We ran PBEsol on a S-for-O substitution (site 1 of 7) in triclinic PbFe2P4O14 (space group P-1, No. 2) (1 out of 28) (remark: not the ground state) and found that its net spin moment of the cell is 20 μB and its largest spin moment on one atom is 3.950 μB.
When a Pt-for-Co substitution (site 1 of 3) in monoclinic Sc-Ir-Co compound Sc6IrCo5 (space group C2/m, No. 12) (1 out of 15) is calculated with PBEsol (remark: doubtful), the net spin moment of the cell is 2.099 μB.